Computed values

With r²SCAN, we obtain for the (11-20) surface of MgCdAsCl (space group P3m1) (8.8 Å film) a mean distance to the closest neighbouring atom of 2.517 Å, a film thickness (nucleus to nucleus) of 7.543 Å and a shortest nearest-neighbor distance of 2.462 Å.
With GGA-PBE, we obtain for the (11-20) surface plane of rhombohedral Sc2CSe (space group No. 160) (5.7 Å film) a mean distance to the closest neighbouring atom of 2.204 Å, a film thickness (nucleus to nucleus) of 4.390 Å and a shortest nearest-neighbor distance of 1.989 Å.
With r²SCAN, we obtain for the (100) surface of ThNi2P2 (space group P4/nmm) (4.1 Å film) a mean distance to the closest neighbouring atom of 2.347 Å, a film thickness (nucleus to nucleus) of 2.667 Å and a shortest nearest-neighbor distance of 2.216 Å.
Calculations on a sheet of O1-NiO2 (4 layers) with PBE+D3(BJ) yield a mean distance to the closest neighbouring atom of 1.880 Å, a thickness between the outermost atoms of 15.24 Å and an average spacing between neighboring layers of 4.449 Å.
With r²SCAN, we obtain for the (10-10) surface plane of beta-KBiS2 (10.8 Å film) a mean distance to the closest neighbouring atom of 2.719 Å, a film thickness (nucleus to nucleus) of 9.545 Å and a shortest nearest-neighbor distance of 2.450 Å.
With GGA-PBEsol, we obtain for a (111) film of Ag (about 12 Å thick, with Cu for the outermost Ag) a mean distance to the closest neighbouring atom of 2.680 Å, a thickness between the outermost atoms of 8.772 Å and a distance from a substituent to the closest unsubstituted atom of the slab of 2.634 Å.
Calculations on a sheet of rhombohedral MoAsBr (space group No. 160) (4 layers) with PBE+D3(BJ) yield a mean distance to the closest neighbouring atom of 2.572 Å, a thickness between the outermost atoms of 23.09 Å and an average spacing between neighboring layers of 6.519 Å.
Calculations on the (10-10) surface plane of δ′-NbN (5.2 Å film) with GGA-PBE yield a mean distance to the closest neighbouring atom of 2.130 Å, a film thickness (nucleus to nucleus) of 3.795 Å and a shortest nearest-neighbor distance of 2.114 Å.
With GGA-PBE, we obtain for the (010) surface of GaTaO4 (space group Pmc21) (10.0 Å film) a mean distance to the closest neighbouring atom of 1.954 Å, a film thickness (nucleus to nucleus) of 9.216 Å and a shortest nearest-neighbor distance of 1.930 Å.
With GGA-PBEsol, we obtain for the (010) surface plane of monoclinic ScCu2AlO4 (space group No. 12) (6.1 Å film) a mean distance to the closest neighbouring atom of 1.837 Å, a film thickness (nucleus to nucleus) of 4.654 Å and a shortest nearest-neighbor distance of 1.750 Å.
With PBE+D3(BJ), we obtain for a sheet of orthorhombic Sn3ZnO4 (space group No. 25) (2 layers) a mean distance to the closest neighbouring atom of 2.121 Å, a thickness between the outermost atoms of 7.155 Å and an average spacing between neighboring layers of 4.784 Å.
With GGA-PBEsol, we obtain for the (11-20) surface plane of rhombohedral Y2CSe (space group No. 166) (5.6 Å film) a mean distance to the closest neighbouring atom of 2.494 Å, a film thickness (nucleus to nucleus) of 4.318 Å and a shortest nearest-neighbor distance of 2.314 Å.